Task: estimate the r²SCAN+rVV10 result for the band of the O-H stretch of hydrogen-bonded OH bonded to Si (the lower in wavenumber of 2 such; one mode per cell) at the reacting site before the step O-H* + O-Si(nPr)Cl2* → (O)2Si(nPr)Cl* + HCl (earlier: Si(nPr)Cl3 binds at O-H and loses Cl as HCl) on a-SiO2 terminated by OH at an areal density of 4.1 nm⁻² (1.5 nm² cell) (remark: not checked against measurements; one small patch, and a learned potential made the glass).
Answer: infrared band strength per cell for out-of-plane polarisation 0.1 km/mol

Task: estimate the r²SCAN+rVV10 result for regular Al-O bonding site near the all-amorphous interface of Al2O3 on SiO2 (0.6 Å into the amorphous Al2O3 from interface 1, total charge 0, reaction: among the atoms of Al-O + HF, a step that breaks Al-O, Al-O, Al-F and O-H and forms Al-F, Al-F, O-H and O-H) (remark: one path at one site in one model; a more direct path may be much lower; not checked against measurements).
Answer: apparent activation energy relative to the separated neutral site and gas-phase HF 1.22 eV

Task: estimate the rev-vdW-DF2//r²SCAN+rVV10 result for the ligand transfer F* + Zn(C2H5)2 → C2H5* + ZnF(C2H5), which hands C2H5 to a top Al atom (originally bonded to 2 O and 2 F) on fluorinated α-Al2O3 (0001) surface with an F coverage of 10.2 nm⁻² (1.37 nm² cell) (remark: r2SCAN+rVV10 missed its lab check on barriers; the starting site has a lower form).
Answer: Ea from the adsorbed state 0.05 eV, relative energy of the transition state, with the separated reactants as zero -0.45 eV and reverse barrier height referenced to the adsorbed products 0.09 eV

Task: estimate the r²SCAN+rVV10//rev-vdW-DF2 result for the reaction MoO2(acac)2(g) + 7 CH3OH(g) → Mo(s) + 13/2 CO2(g) + 21/2 CH4(g) (acac: acetylacetonate) (remark: this method missed its lab check, putting depositions too far uphill).
Answer: reaction energy (electronic) -5.62 eV, reaction free energy at 200 °C with each gas at 1 bar -11.63 eV, reaction free energy at 300 °C with each gas at 1 bar -12.72 eV and reaction free energy at 400 °C with each gas at 1 bar -13.80 eV

Q: What does optB88-vdW//rev-vdW-DF2 give for Al(CH3)2 adsorbed on Al/Sc-terminated Al3Sc(111) precovered with 4.3 N(CH3)2 per nm² (1.16 nm² cell) (remark: the same calculation in rev-vdW-DF2 missed its lab check on clean surfaces)?
A: The formation energy w.r.t. Al(s) + CH4(g) + H2(g) is 0.18 eV and the adsorption energy difference from the bare surface (positive if weaker) is 0.04 eV.

Task: estimate the r²SCAN+rVV10 result for polar Pca2₁ ZrO2 with cation-site fractions of 3.12% Ca and 6.25% Nb (stress-free, one quasi-random Zr29Nb2CaO64 cell, uniform polarization reversal through the tetragonal structure).
Answer: average displacement of the anions with respect to the cations 0.576 Å and effective charge per anion over the polarisation reversal path -1.98 e

Task: estimate the r²SCAN+rVV10 result for Mo(CO)6 adsorbed on hydroxylated β-Ga2O3(010), with 5.8 terminal OH and 5.8 bridging OH per nm² (coverage 0.73 per nm², intact).
Answer: shortest H···O hydrogen-bond distance (surface O-H donor) 2.06 Å and largest Δd(Mo-C) on adsorption -0.034 Å

Task: estimate the ωB97M-V//ωB97X-D3(BJ) result for the gas-phase protolysis TiCpCl3 + HI → TiCl3I + CpH (remark: this method missed its lab check on activation energies).
Answer: enthalpy of activation at 298 K (singlet pathway, from separated reactants) 162.7 kJ/mol

Task: estimate the r²SCAN+rVV10 on r²SCAN geometries result for Zn interstitial in a-Ga2O3 (Fermi level at mid-gap) (remark: not checked against measurements; a learned potential made the glass).
Answer: thermodynamically stable charge state 2 e

Q: What does RPBE ΔSCF on r²SCAN+rVV10 geometries give for a surface Ti atom (bonded to H and 5 N; level with the adsorbate-free surface's top heavy atom) beside reacted BuPO3H2 (split into C4H10O3P (on Ti) and H (on Ti)) on bare TiN(100) surface (coverage 0.56 per nm²) (remark: its lab check passed, but had no case like this; other products may be lower)?
A: The XPS chemical shift of Ti 2p3/2 from the substrate component is 0.15 eV.

Q: What does r²SCAN on HSE06 geometries give for a Sb(Si)-Pt(Si) pair in silicon (charge 0, spin 1/2, about Cs symmetry)?
A: The summed spin population Σρ(Pt) is 0.22 electrons, the summed spin population Σρ(Sb) is 0.01 electrons and the summed spin population Σρ(Si) is 0.77 electrons.

Task: estimate the RPBE//rev-vdW-DF2 result for CH3CH2I* on PF3-precovered Ir(111), 2.9 PF3 nm⁻² (1.03 nm² cell) (remark: the same calculation in rev-vdW-DF2 missed its lab check on clean surfaces).
Answer: Ead (negative = bound) -0.26 eV and adsorption energy difference from the bare surface (positive if weaker) -0.11 eV

Task: estimate the r²SCAN on r²SCAN+rVV10 geometries result for the reaction Zn-O + HCl → Zn-Cl + H-O of one molecule with one Zn-O bond in non-crystalline ZnSnO3 (at one 2.01 Å bond picked for a low transition state, with the attacked Zn bonded to 4 O, and the leaving O to 2 Sn and 1 Zn at angles of 98° and 132° to the bond) (remark: the same calculation in r2SCAN+rVV10 missed its lab check on reaction energies; a learned potential made the glass; other bonds change too; the search is unsure in glasses with a metal; the molecule falls apart with no barrier; includes a lasting rearrangement of the glass).
Answer: net reaction energy E_rxn (reference: molecule in vacuum and empty glass matrix, negative values favorable) 0.34 eV

Task: estimate the DFT (PBEsol) result for F at the (21-31) twin boundary in hcp Ru (1.07 solute atoms per nm²) (remark: the same calculation in r2SCAN missed its lab check).
Answer: E_seg at the most stable site (reference: most stable site in bulk Ru, negative = bound) -2.24 eV

Q: What does r2SCAN meta-GGA give for an extra Nb atom in amorphous WSi2 (relaxed from the largest voids, mean over sites) (remark: a learned potential made the glass)?
A: The atoms-in-molecules (AIM) charge on Nb at the saddle of the easiest diffusion jump is 0.90 e, the Bader volume of Nb at the saddle point of the lowest-barrier hop is 14.8 Å3, the local moment on the Nb atom at the top of the lowest migration barrier is 0 μB and the d_min(Nb–X), X = any atom, at the lowest-energy-barrier saddle point is 2.52 Å.

Task: estimate the HSE06 hybrid DFT result for an Y(Hf)-N(O) pair in hafnium silicate (space group I4_1/amd, tetragonal) (in its lowest form at each charge) (remark: the supercell may bias an open shell's anisotropy; not checked against measurements).
Answer: ΔEf (q = 0) at a hydrostatic volume change ΔV/V0 = -1.5% 248 meV, ΔEf (q = 0) at a hydrostatic volume change ΔV/V0 = +1.5% -244 meV, strain-induced shift in formation energy under -2% in-plane biaxial strain on (001), charge state q = 0 462 meV, strain-induced shift in formation energy under +2% in-plane biaxial strain on (001), charge state q = 0 -415 meV, strain-induced shift in formation energy for the lowest-energy defect orientation, uniaxial stress along [100], -1% strain, q = 0 71 meV and strain-induced shift in formation energy for the lowest-energy defect orientation, uniaxial stress along [100], +1% strain, q = 0 -139 meV